Calculated properties

film of Cu (100) on MgGeP₂ (001) by r2SCAN+rVV10 with HSE06 band edges (remark: this method failed a lab check: a barrier's change between two metals on one substrate) → n-type SBH 1.36 eV, p-type SBH 0.726 eV
Nd₂O₂Se (011̄1)/K₂PdCl₄ (111) stack by r2SCAN+rVV10 → work of separation 0.465 J m⁻², shortest nearest-neighbor distance across the interface 2.71 Å, interfacial dipole 0.106 eV
Nb₄AlC₃ (0001)/Nb₂GaC (0001) stack by r2SCAN+rVV10 → work of separation 5.57 J m⁻², shortest nearest-neighbor distance across the interface 3.08 Å, V_CPD -0.166 eV
YMnC2 in Cmcm by r²SCAN → B0 173 GPa
P-3m1 ZrTe2(0001) on Im-3m W(111), fit 4 by r2SCAN+rVV10 → work of separation 1.67 J m⁻², shortest nearest-neighbor distance across the interface 2.57 Å, V_CPD 0.718 eV
film of LuN (100) on AlAs (110) by r2SCAN+rVV10 with HSE06 band edges → valence band offset of LuN with respect to AlAs -0.366 eV, conduction band offset of LuN with respect to AlAs -1.28 eV
Pb (111) on a LaInO₃ (100) (orthorhombic perovskite structure) substrate by r2SCAN+rVV10 (remark: this method failed a lab check: a work of adhesion's change between two substrates) → work of separation 0.750 J m⁻², work of adhesion (capped at twice the metal surface energy) 0.746 J m⁻², wetting angle 53.0 degrees
Er (0001)/CdZnTe₂ (112) [zincblende (110)] stack, coincidence cell 3 by r2SCAN+rVV10 → shortest nearest-neighbor distance across the interface 2.92 Å, interfacial dipole -0.873 eV
P4/nmm InBi(102) on Cmc21 Si2N2O(100) by r2SCAN+rVV10 → shortest nearest-neighbor distance across the interface 2.08 Å
Ag₃AsSe₃ (112̄0)/MgF₂ (110) stack by r2SCAN+rVV10 → work of separation 0.345 J m⁻², shortest nearest-neighbor distance across the interface 2.43 Å, interfacial dipole 0.0666 eV
NdSe (100)/TiC (100) stack by r2SCAN+rVV10 → work of separation 1.30 J m⁻², shortest nearest-neighbor distance across the interface 2.75 Å, V_CPD -2.07 eV
Immm K2PtS2(011) on P4mm BaTiO3(100) by r2SCAN+rVV10 with HSE06 band edges → valence band offset of K₂PtS₂ with respect to BaTiO₃ 2.44 eV, conduction band offset of K₂PtS₂ with respect to BaTiO₃ 1.56 eV
Tb (0001)/ZrB₂ (101̄1) stack by r2SCAN+rVV10 → work of separation 3.16 J m⁻², shortest nearest-neighbor distance across the interface 2.58 Å, V_CPD -0.789 eV
monoclinic Hf₃SnO₈ in P2 by r²SCAN → smallest commensurate supercell area on Si(111) with at most 2% strain 180 Å², epitaxial strain on Si(111) (best simple match) 7.7 %
MnO₂ (100)/TiO₂ (100) [P4₂/mnm] stack by r2SCAN+rVV10 → work of separation 2.86 J m⁻², shortest nearest-neighbor distance across the interface 1.89 Å, interfacial dipole 0.323 eV
P42/mnm CrO2(100) on Pm-3m Mg3NF3(100) by r2SCAN+rVV10 → shortest nearest-neighbor distance across the interface 1.97 Å, interfacial dipole 2.06 eV
orthorhombic Tm₂Co₂Al in Immm by r²SCAN → energy liberated by reaction with solid Al 0.89 eV per Al atom, weight gain in the first step of aluminum uptake 7.2 %
TmAu (111)/cubic CuI (111)A stack, coincidence cell 2 by r2SCAN+rVV10 → shortest nearest-neighbor distance across the interface 2.43 Å, interfacial dipole -1.35 eV
CoAsS (010)/Ge (100) stack by r2SCAN+rVV10 → work of separation 1.40 J m⁻², shortest nearest-neighbor distance across the interface 2.38 Å, interfacial dipole 0.763 eV
Y₂BiO₂ (001)/Ta₂GaC (0001) stack by r2SCAN+rVV10 → work of separation 3.03 J m⁻², shortest nearest-neighbor distance across the interface 2.80 Å, V_CPD 0.00823 eV
CuAu (101) on a HfSiO₄ (101) (zircon structure) substrate by r2SCAN+rVV10 (remark: this method failed a lab check: a work of adhesion's change between two substrates) → work of separation 0.990 J m⁻², work of adhesion (capped at twice the metal surface energy) 0.992 J m⁻², wetting angle 107 degrees
film of TbAs (100) on YInO₃ (101̄0) by r2SCAN+rVV10 with HSE06 band edges (remark: this method failed a lab check: a barrier's change between two metals on one substrate; 4f levels left out) → n-type SBH 0.410 eV, p-type SBH 3.16 eV
I4/mmm WSi2(110) on C2/c LaNbO4(010) by r2SCAN+rVV10 → shortest nearest-neighbor distance across the interface 1.77 Å, interfacial dipole 1.01 eV
β-In0.25Ga1.75O3/β-Al0.75Ga1.25O3 on β-Ga2O3(010) by a dielectric-dependent hybrid + SOC (remark: this method failed a lab check: barrier for holes) → valence band offset of β-In₀.₂₅Ga₁.₇₅O₃ with respect to β-Al₀.₇₅Ga₁.₂₅O₃ -0.0742 eV
Bi₂Al₄O₉ (001)/Pb₂ZrTiO₆ (110) [perovskite (100)] stack by r2SCAN+rVV10 → work of separation 1.01 J m⁻², shortest nearest-neighbor distance across the interface 2.11 Å, interfacial dipole -0.0631 eV
film of TaON (111̄) on RbCaF₃ (100) by r2SCAN+rVV10 with HSE06 band edges → valence band offset of TaON with respect to RbCaF₃ 3.43 eV, conduction band offset of TaON with respect to RbCaF₃ -2.21 eV
Pt/InGaP₂ (110) interface by r²SCAN → specific interfacial energy -1.47 J m⁻²
Pd (110)/Bi₂In₄S₉ (001) stack by r2SCAN+rVV10 (remark: this method failed a lab check: work of separation) → work of separation 2.13 J m⁻²
In in Cu at 500 K by r²SCAN → grain boundary segregation free energy -0.587 eV, segregation energy at the most favorable site -0.925 eV, excess volume per solute atom 9.81 Å^3
1L-MoₓW₁₋ₓTe₂ (x = 0.75)/1L-WSe₂ by r2SCAN+rVV10 with HSE06 band edges → conduction band offset of Mo₀.₇₅W₀.₂₅Te₂ with respect to WSe₂ -0.192 eV
Ge (111)/HfS₂ (0001) stack by r2SCAN+rVV10 → work of separation 0.508 J m⁻², shortest nearest-neighbor distance across the interface 2.47 Å, interfacial dipole -0.788 eV
orthorhombic CaHfO₃ by r²SCAN → calculated density 6.98 g/cc, energy relative to competing phases -38 meV atom⁻¹, cohesive energy (E_coh) 7.05 eV atom⁻¹